Within PET-MAD-S 1.6 (machine-learned potential), CaAgTeF [P4/nmm] is found to have a lowest ω_opt(Γ) (< 0 if imaginary) of 53.50 1/cm.

Within GFN1-xTB (tight binding), ordered InP0.5As0.5 [Pm] is found to have a lowest ω_opt(Γ) (< 0 if imaginary) of 21.18 1/cm.

Ag2CdSnSe3Te [Cm] was studied in DFT-PBEsol, where its lowest ω_opt(Γ) (< 0 if imaginary) equals 26.32 1/cm.

MoAg [R-3m] was studied in EAM (force field), where its lowest ω_opt(Γ) (< 0 if imaginary) equals 78.03 1/cm.

TiNAt [Pmmn] was studied in PET-MAD-S 1.6+D3(BJ) (machine-learned potential), where its lowest ω_opt(Γ) (< 0 if imaginary) equals 36.87 1/cm.

BaPdRuGe2 [I-4m2] was studied in MACE-MPA-0 (machine-learned potential), where its lowest ω_opt(Γ) (< 0 if imaginary) equals 73.94 1/cm.

C2H12Ga2N2 [P21/c] was studied in PET-OMat-S+D3(BJ) (machine-learned potential), where its lowest ω_opt(Γ) (< 0 if imaginary) equals -51.32 1/cm.

YPd2Mg3 [P6/mmm] was studied in DFT-PBEsol, where its lowest ω_opt(Γ) (< 0 if imaginary) equals 57.51 1/cm.

NpO2F2 [R-3m] was studied in r2SCAN+D3(BJ) (remark: doubtful), where its lowest ω_opt(Γ) (< 0 if imaginary) equals 64.78 1/cm.

ZrFeCoGa [F-43m] was studied in DFT-PBEsol, where its lowest ω_opt(Γ) (< 0 if imaginary) equals 208.4 1/cm.

Within DFT-PBEsol, BaFeSO6 [P312] is found to have a lowest ω_opt(Γ) (< 0 if imaginary) of 98.72 1/cm.

Within DFT-HSE06, LuGaSn2 [P4/nmm] is found to have a lowest ω_opt(Γ) (< 0 if imaginary) of 26.95 1/cm.

Co7RhNi2 [P3m1] was studied in SevenNet-l3i5 (machine-learned potential), where its lowest ω_opt(Γ) (< 0 if imaginary) equals 38.38 1/cm.

Sc2MnGa [P4/mmm] was studied in DFT-PBEsol, where its lowest ω_opt(Γ) (< 0 if imaginary) equals 137.2 1/cm.

Within PET-OMat-S (machine-learned potential), ordered Cd0.5Hg0.25Mg0.25Te [Cm] is found to have a lowest ω_opt(Γ) (< 0 if imaginary) of 23.05 1/cm.

Fe3Cu2 [R-3m] was studied in EAM (force field) (remark: not the ground state), where its lowest ω_opt(Γ) (< 0 if imaginary) equals 56.57 1/cm.

Within MACE-MPA-0 (machine-learned potential), Pb3HgSSe3 [Cm] is found to have a lowest ω_opt(Γ) (< 0 if imaginary) of 28.39 1/cm.

Within PET-OMat-S (machine-learned potential), TaCo4Ge5 [P4/mmm] is found to have a lowest ω_opt(Γ) (< 0 if imaginary) of 27.50 1/cm.

cubic TiAl3 (-2% [110] uniaxial strain) was studied in PET-MAD-S 1.6 (machine-learned potential), where its lowest ω_opt(Γ) (< 0 if imaginary) equals 274.9 1/cm.

Within HSE12s, EuCu2Al [R-3m] is found to have a lowest ω_opt(Γ) (< 0 if imaginary) of 64.07 1/cm.

ordered Cd0.75Zn0.25S0.75Se0.25 [R3m] was studied in PET-OMat-S (machine-learned potential), where its lowest ω_opt(Γ) (< 0 if imaginary) equals -61.46 1/cm.

Within MACE-MPA-0 (machine-learned potential), Co4NiPt3 [Cm] is found to have a lowest ω_opt(Γ) (< 0 if imaginary) of 66.47 1/cm.

Within PET-OMat-S (machine-learned potential), Sr2La2ZnW2O12 [R-3m] is found to have a lowest ω_opt(Γ) (< 0 if imaginary) of -194.8 1/cm.

Within PET-OMat-S (machine-learned potential), Hf5Ga3 [P4/mmm] (remark: doubtful: it relaxed to a cell whose proportions differ from the given one's by over 8%) is found to have a lowest ω_opt(Γ) (< 0 if imaginary) of 48.65 1/cm.

Within PET-OMat-S (machine-learned potential), NaFeSb2O6 [R3] (remark: not the ground state) is found to have a lowest ω_opt(Γ) (< 0 if imaginary) of 129.7 1/cm.

NbNi4Co [F-43m] was studied in DFT-r2SCAN, where its lowest ω_opt(Γ) (< 0 if imaginary) equals 94.93 1/cm.

AuGaCl4 [I-4] was studied in PET-MAD-S 1.6 (machine-learned potential) (remark: doubtful: it relaxed to a cell whose proportions differ from the given one's by over 8%), where its lowest ω_opt(Γ) (< 0 if imaginary) equals -65.03 1/cm.

Within PET-OMAD-S (machine-learned potential), Ba2TlSbO6 [R-3] is found to have a lowest ω_opt(Γ) (< 0 if imaginary) of 37.55 1/cm.

Within DFT-PBEsol, PdAgSn4 [P4/mmm] is found to have a lowest ω_opt(Γ) (< 0 if imaginary) of 48.02 1/cm.

As measured, unstrained KBr (Fm-3m) has a refractive index of 1.5 (infrared window material). As measured, unstrained KBr (rock-salt, Fm-3m) has an electronic permittivity of 2.33 (square of optical refractive index). Within DFT-PBEsol, rock-salt KBr [Fm-3m] (+3% uniaxial strain along [111], other dimensions held) is found to have a lowest ω_opt(Γ) (< 0 if imaginary) of 103.2 1/cm, a mean clamped-ion dielectric constant of 2.579, an isotropically averaged refractive index n(λ → ∞) of 1.606 and a signed birefringence (nε − nω) of 0.003.

ordered Ti2CTe0.5Se0.5 [P-6m2] was studied in SevenNet-l3i5 (machine-learned potential), where its lowest ω_opt(Γ) (< 0 if imaginary) equals 71.96 1/cm.

VAg5Zn4 [P4/mmm] was studied in DFT-PBEsol, where its lowest ω_opt(Γ) (< 0 if imaginary) equals 41.86 1/cm.